Calculated properties

HSE06 on r2SCAN geometries gives a Ga atom (bonded to 4 O; 3.80 Å from the defect) at an O vacancy holding two H (charge +2; as one H on metal and a hydroxyl; the missing O was bonded to 2 In and 2 Ga; nearest metals Ga at 1.8 Å, In at 2.0 Å, Ga at 2.4 Å, In at 2.6 Å and In at 3.7 Å) in amorphous InGaZnO<sub>4</sub> quenched at 270 K/ps (remark: such values missed their lab check; a learned potential made the glass) a ⁷¹Ga quadrupole coupling C_Q (eQV_zz/h) of -15.5 MHz.